Calculated properties

- BiSbTe3 [R3m]: LDA (remark: doubtful) density of states within about 0.2 eV of the Fermi level 0.272 states/eV per atom
- Ti₄CN₃ [Cmmm, No. 65]: LDA density of states within about 0.2 eV of the Fermi level 0.347 states/eV per atom
- D023 Pd₃In, started as I4/mmm (form 1): revPBE (remark: doubtful) density of states within about 0.2 eV of the Fermi level 0.301 states/eV per atom
- ordered W₀.₅Mo₀.₅N [P6₃/mmc, No. 194], +0.75% uniaxial strain along [0001]: r²SCAN density of states within about 0.2 eV of the Fermi level 0.341 states/eV per atom